Simulation summary

Crystal & System & Theory & Remark & Result \\
\hline
N impurity at the hcp Ru (11$\bar{2}$4)[1$\bar{1}$00] symmetric tilt GB & interstitial, 1.55 solute atoms per nm² & r2SCAN + Landauer transport & this method missed its lab check on pure metals' clean boundaries; may not be converged & change in specific resistance relative to the clean grain boundary -0.094 fΩ m²; area-specific resistance 0.649 fΩ m²; mean reflection coefficient for electrons 53.4 %; area-normalised Landauer conductance, G/A 0.8226 ×10¹⁵ S/m² \\
S-on-Al substitutional defect at a CsCl-type RuAl Σ5 (310)[001] symmetric tilt CSL boundary & 3.55 solute atoms per nm² & PBEsol + Landauer transport & the same calculation in r2SCAN missed its lab check on pure metals' clean boundaries; may not be converged & change in specific resistance relative to the clean grain boundary 0.080 fΩ m²; area-specific resistance 2.33 fΩ m²; mean reflection coefficient for electrons 75.4 %; area-normalised Landauer conductance, G/A 0.3238 ×10¹⁵ S/m² \\
interstitial F impurity at the asymmetric Σ75 grain boundary (3 $\bar{4}$ 0)/(2 $\bar{1}$1 10) of bcc Mo, misorientation angle 52.2° & site ranked 2 of 129 from the most stable by a learned potential, 0.67 solute atoms per nm² & r2SCAN + Landauer transport & this method missed its lab check on pure metals' clean boundaries & change in specific resistance relative to the clean grain boundary 0.038 fΩ m²; area-specific resistance 0.983 fΩ m²; mean electron reflectance with the (3 $\bar{4}$ 0) grain as the incident side 54.0 %; mean electron reflectance with the (2 $\bar{1}$1 10) grain as the incident side 53.3 %; area-normalised Landauer conductance, G/A 0.5458 ×10¹⁵ S/m² \\
fcc Cu Σ3(111)[1$\bar{1}$0] symmetric tilt GB (coherent twin) with P solute & substituting for Cu, 1.51 solute atoms per nm² & r2SCAN + Landauer transport & this method missed its lab check on pure metals' clean boundaries; the solute hardly binds there; the solute's site lies off the boundary plane; may not be converged & change in specific resistance relative to the clean grain boundary 0.132 fΩ m²; area-specific resistance 0.157 fΩ m²; mean reflection coefficient for electrons 14.9 %; area-normalised Landauer conductance, G/A 0.9490 ×10¹⁵ S/m² \\